DFT results

(2×1)-O/W(110) with 1/2 ML of O at 3-fold sites, reaction RuCp2 → Ru(C5H5)* + C5H5* (RuCp2 = bis(cyclopentadienyl)ruthenium), supercell area 1.13 nm², p_gas = 10 Pa; transition-state theory on r2SCAN+rVV10 (remark: this method missed its lab check on sticking probabilities; a lower path may exist; the saddle may be that of another motion; with estimated vibrations); log10 of the prefactor of the reaction from the adsorbed state in s⁻¹ (250 °C): 12.1; log10 of the rate constant of the reaction from the adsorbed state in s⁻¹ (250 °C): -2.8
OH-terminated amorphous SiO2 (4.1 OH nm⁻²), MoO2Cl2 adsorbed on a full inhibitor layer of (dimethylamino)dimethyl(octyl)silane (bound by SiMe2(nOct)(NMe2) + H* → SiC10H23* + C2H7N; 2.8 per nm²), supercell area 1.45 nm², p_gas = 10 Pa; transition-state theory on optB88-vdW//r2SCAN+rVV10 (remark: not checked against measurements; one patch of a glass that a learned potential made; the slab has a lower form; with estimated vibrations); log10 of the equilibrium fractional coverage by the intact molecule, ignoring reactions (400 °C): -7.0